DFT results

Ag₂GePbTe₄ [No. 40], under biaxial strain of -0.8% in the (001) plane by optB88-vdW (remark: doubtful) => hole mass (harmonic mean over directions) 0.281 m_e
ilmenite-type MnNiO₃, under biaxial strain of -2.4% in the (11-20) plane by PBE+U (remark: doubtful) => hole mass (harmonic mean over directions) 1.390 m_e
copper indium gallium oxide (Cu₂InGaO₄) [No. 164] by RPBE (remark: doubtful) => hole mass (harmonic mean over directions) 3.211 m_e
Cd3SSe2 [R3], +2% biaxial strain in the (0001) plane by PBEsol => hole mass (harmonic mean over directions) 0.191 m_e, energy relative to the unstrained cell 5.171 meV/atom, mean in-plane stress, positive in tension 1.663 GPa
gallium aluminum phosphide (GaAlP₂) [No. 160] by PBEsol => hole mass (harmonic mean over directions) 0.261 m_e
w-BN [P63mc], -1.2% uniaxial strain along [1-100] by GLLB-SC => hole mass (harmonic mean over directions) 0.496 m_e
AlB₅P₆ [No. 8] by GFN1-xTB (tight binding) => hole mass (harmonic mean over directions) 0.237 m_e
zirconium chloride (ZrCl₄) [No. 13], 2 GPa by r²SCAN+D3(BJ) (remark: doubtful) => hole mass (harmonic mean over directions) 1.422 m_e
copper tungsten sulfide (Cu₂WS₄), 2D form by PW91+U => hole mass (harmonic mean over directions) 0.583 m_e
BaAg2ZrTe4 [Cmm2], +1% uniaxial strain along [010], other dimensions held by AM05 => hole mass (harmonic mean over directions) 0.586 m_e
NaLi3H4 [Pmmm], -1.5% biaxial strain in the (100) plane by PBEsol => hole mass (harmonic mean over directions) 0.611 m_e, energy relative to the unstrained cell 1.816 meV/atom, mean in-plane stress, positive in tension -1.427 GPa
gallium indium phosphide (GaIn₆P₇) [No. 160], under biaxial strain of -2.4% in the (0001) plane by PBEsol => hole mass (harmonic mean over directions) 0.144 m_e, energy relative to the unstrained cell 13.05 meV/atom, mean in-plane stress, positive in tension -3.639 GPa
C₄HfSi₃ [No. 156] by PBE => hole mass (harmonic mean over directions) 2.141 m_e
Ga8Te3Se3S2 [Pm] by PBE+D3 => hole mass (harmonic mean over directions) 0.224 m_e
vacancy-ordered double perovskite Br₆PtRb₂, in the unit cell of K₂PtBr₆ by PBE (remark: doubtful) => hole mass (harmonic mean over directions) 1.200 m_e
CCaO₃ [No. 62] by r²SCAN+D3(BJ) (remark: doubtful) => hole mass (harmonic mean over directions) 2.778 m_e
S₄Se₂W₃, 2D form, biaxial in-plane strain ε = +1.2% by GLLB-SC => hole mass (harmonic mean over directions) 1.773 m_e
RbSn2As3O12 [R-3] by MS2 (remark: doubtful) => hole mass (harmonic mean over directions) 4.867 m_e
Mg₄O₈SiSn [No. 216], (001) in-plane biaxial strain of +3%, no out-of-plane cell relaxation by PBE (remark: doubtful) => hole mass (harmonic mean over directions) 3.365 m_e
yttrium titanium niobium oxide (YTi₂NbO₈) [No. 82] by PBE (remark: doubtful) => hole mass (harmonic mean over directions) 1.961 m_e
thenardite (Na₂O₄S) [No. 70], under biaxial strain of -1.5% in the (001) plane by rSCAN (remark: doubtful) => hole mass (harmonic mean over directions) 3.675 m_e
orthorhombic MgN₂Si [No. 33], under biaxial strain of -1% in the (010) plane by PBE+D3 => hole mass (harmonic mean over directions) 1.387 m_e
GaSBr, sheet by PBEsol+SOC => hole mass (harmonic mean over directions) 0.423 m_e
scandium indium gallium sulfide (Sc₂InGaS₆) [No. 8], under biaxial strain of -2% in the (001) plane by LDA => hole mass (harmonic mean over directions) 0.578 m_e